Calculated properties

At the r²SCAN+rVV10+SOC level, tetragonal CdHg2ZnTe4 [P-4m2] (biaxial ε_∥ = +2%, (110) plane) (remark: doubtful: the gap is so narrow that the bands may be crossed or inverted) shows a computed smallest valence-to-conduction band gap at the same k-point of 0.075 eV. According to DFT-PBEsol, rhombohedral KSrSCl [R3m] (remark: without LO-TO splitting) has a maximum zone-center phonon frequency (no LO-TO splitting) of 221 cm-1. According to DFT-HSE06, trigonal AlGeSb [P-3m1] (remark: without LO-TO splitting) has a maximum zone-center phonon frequency (no LO-TO splitting) of 388 cm-1. At the DFT-PBEsol level, Mg2Zn3SeTe4 [R3m] shows a directionally averaged hole effective mass (harmonic mean) of 0.262 m_0, a Hill shear modulus of 18.87 GPa, a Hill-averaged Young's modulus of 49.81 GPa, a c11 of 76.79 GPa and a c12 of 33.07 GPa.